CsKSe3 (space group Cm, no. 8) by r2SCAN => hole conductivity effective mass (directional harmonic mean) 1.551 m0
Ba2SrPbHf4O12 (space group I4/mmm, no. 139) by r2SCAN (remark: doubtful) => hole conductivity effective mass (directional harmonic mean) 1.370 m0
In2GaAl2N5 (space group Cm, no. 8) by PBEsol => hole conductivity effective mass (directional harmonic mean) 0.927 m0, alloy formation enthalpy from the Cm parent compounds Ga3Al2N5 and In3Al2N5 9.543 meV atom⁻¹
AlGa3As3Sb (space group Pmm2, no. 25) by r2SCAN (remark: doubtful) => hole conductivity effective mass (directional harmonic mean) 0.275 m0
Al5In3P4As2Sb2 (space group Cm, no. 8) by PBE => hole conductivity effective mass (directional harmonic mean) 0.209 m0
LaLuAl2O6 (space group Imm2) by PBE => hole conductivity effective mass (directional harmonic mean) 0.994 m0
WMoSeTe3 (space group Imm2, no. 44) by SCAN => hole conductivity effective mass (directional harmonic mean) 0.558 m0
Sn2Ge6S3Se5 (space group Pm, no. 6) by rev-vdW-DF2 => hole conductivity effective mass (directional harmonic mean) 0.345 m0
La2LuYO6 (space group Pm, no. 6) by LDA => hole conductivity effective mass (directional harmonic mean) 3.972 m0, alloy formation enthalpy from the Pm parent compounds La3YO6 and Lu3YO6 8.300 meV atom⁻¹
HfS3 (space group P2_1/m, no. 11), 2D slab, 1 layer by PBE+D3(BJ) => hole conductivity effective mass (directional harmonic mean) 0.475 m0
Hf2Sn2S3Se5 (space group Cm) by rev-vdW-DF2 => hole conductivity effective mass (directional harmonic mean) 0.517 m0
GaAl2AsSb2 (space group Imm2, no. 44) by r²SCAN+D3(BJ) => hole conductivity effective mass (directional harmonic mean) 0.167 m0
Cd6SeTe5 (space group Cm, no. 8) by PBEsol => hole conductivity effective mass (directional harmonic mean) 0.147 m0
Sn2PbCdZnSe5 (space group Cm, no. 8) by AM05 => hole conductivity effective mass (directional harmonic mean) 0.323 m0
Ga5P2As3 (space group Imm2, no. 44) by PBEsol => hole conductivity effective mass (directional harmonic mean) 0.130 m0, Voigt–Reuss–Hill shear modulus 47.10 GPa, E_Hill 116.9 GPa, Hill-averaged Poisson ratio 0.241, empirical-model Hv 7.111 GPa
ZrSeS2 (space group Pm) by r²SCAN+D3(BJ) => hole conductivity effective mass (directional harmonic mean) 0.615 m0